Computed values

Compound, Space group, Theory, Remark, Formation energy [eV/atom]
In2 Mn1 V1, "F4̄3m, #216", LDA, doubtful, 0.43
Au2 La1 Si2, "I4/mmm, #139", r2SCAN, -, -0.70